compound  space group  method  shear modulus (VRH average) [GPa]  modulus of elasticity (Hill average) [GPa]  elastic stiffness c11 [GPa]  elastic stiffness c12 [GPa]  elastic stiffness c13 [GPa]  elastic stiffness c33 [GPa]
Y₅O  R-3m, rhombohedral  SevenNet-l3i5 (machine-learned potential)  14.48  39.30  69.10  34.07  32.88  75.60